| Crystal | Space group | Theory | Average DOS within approximately ±0.2 eV of the Fermi level [states/eV per atom] |
|---|---|---|---|
| C15 Laves phase BaPd2 | - | WC | 0.316 |
| CuSnSbTe | R3m | LAK | 0.098 |